compound	symmetry	functional	result
AgInGeS3	Cmcm	HSE06	calculated band gap 1.65 eV
Na2Cu2PaSe4	C2/m	HSE06	calculated band gap 1.60 eV
Ca3Ni2Sn2	Pbcm	r2SCAN	DOS(EF) (with SOC) 0.42 per eV per atom
Ac2In(SH)S4	Cmc21	r2SCAN	mean Bader basin volume V_Bader of In 17.0 Å3; mean Bader basin volume V_Bader of Ac 23.9 Å3; mean Bader basin volume V_Bader of H 6.0 Å3; mean Bader basin volume V_Bader of S 28.5 Å3